{"formula": "Ag4Cu2Sn2SOTe6", "sg": "Cm", "xc": "PBEsol", "V/N [Å^3/atom]": 26.1}
{"formula": "SnPtO4", "sg": "I41md", "xc": "r²SCAN", "effective mass of electrons [m0]": 0.46}